Computed values

crystal & space group & system & measured & functional & remark & result \\
\hline
PtNi3 & C2/m & +1% uniaxial strain along [001] & unstrained Ni0.75Pt0.25 (alloy): saturation moment per atom = 0.44 μB & DFT-r2SCAN & - & magnetic moment 0.71 μB per atom \\
ordered Hf0.4Ti0.6N & C2/m, #12 & +2% equibiaxial strain in (001), other strain components zero & - & DFT-r2SCAN & - & nearest-neighbor distance averaged over all atoms 2.162 Å; d_min(N–first shell) 2.138 Å; largest N–ligand distance in the first coordination shell 2.259 Å \\
YReFe2Si2 & Cmmm, #65 & - & - & WC & - & density of states N(E) averaged over approximately EF ± 0.2 eV 0.827 states/eV per atom; degree of spin polarisation around EF -30.22 %; largest single-site spin moment (m_max) 1.602 Bohr magnetons \\
Al4NAs2Sb & R3m, #160 & - & - & MACE-MPA-0 (machine-learned potential) & without LO-TO splitting & maximum zone-center phonon frequency (no LO-TO splitting) 674 cm-1 \\
Mn2PBr & Cm, #8 & ε = +2% along [100], all other strain components zero & - & DFT-PBE & - & density of states N(E) averaged over approximately EF ± 0.4 eV 0.375 states/eV per atom; largest single-site spin moment (m_max) 3.669 Bohr magnetons; strain energy per atom 1.303 meV atom⁻¹; uniaxial stress (tension positive) 1.360 GPa \\
La4N2Se3 & Pnnm, #58 & using the La4N2S3 cell parameters & - & DFT-PBE & - & effective mass of electrons 0.89 m₀ \\
Pb2TiSnO6 & Pmm2 & at 8 GPa & - & DFT-PBEsol & - & calculated VBM–CBM gap 2.48 eV \\
Bi3SbTe6 & R3m, #160 & under biaxial strain of -3% in the (0001) plane & - & PBE+D3(BJ) & - & unit-cell edge length a 4.222 Å; length of lattice vector c 62.38 Å; ρ_calc 7.832 g/cc; nearest-neighbor distance averaged over all atoms 3.057 Å; d_min(Bi–first shell) 3.039 Å; largest Bi–ligand distance in the first coordination shell 3.217 Å \\
Mg16GdAl12 & R3m, #160 & - & - & PBE+U & - & largest single-site spin moment (m_max) 6.970 Bohr magnetons \\
Cs2LiMnC6N6 & Fm-3m, #225 & -3% uniaxial deformation along [110] & - & DFT-PBE & doubtful & density of states N(E) averaged over approximately EF ± 0.4 eV 0.217 states/eV per atom; degree of spin polarisation around EF -99.89 % \\
Sc4GaN5 & R-3m & - & - & DFT-PBE & - & atomic volume 11.2 Å^3/atom \\
MnNiP2S6 & C2, #5 & under biaxial strain of -3.6% in the (001) plane & - & rev-vdW-DF2 & - & magnetic moment 0.30 μB per atom \\